At the DFT (r2SCAN) level, Ta substituting for W in WThB$_{4}$ [Cmmm] (1 in 4) shows a lattice parameter a of 7.532 Å, a cell length b of 9.675 Å, a lattice constant c of 3.775 Å, an average nearest-neighbor distance at the 11-coordinate dopant site of 2.464 Å and a ΔV$_{atom}$/V$_{atom}$ of 0.825 %. According to DFT (r2SCAN), GeSi$_{3}$C$_{3}$Sn [R3m] has an electronic density of states near the Fermi level (within about 0.2 eV) of 0.115 states/eV per atom. At the DFT (PBEsol) level, the (010) facet of Au$_{2}$O$_{3}$ (digold trioxide) [Fdd2] (6.4 Å film) shows an electron affinity of 6.48 eV. At the rigid-ion Morse (force field) level, a SnGeO$_{4}$(010) slab [P2$_{1}$/c] (9.3 Å film) shows a surface energy σ of 2.08 J/m².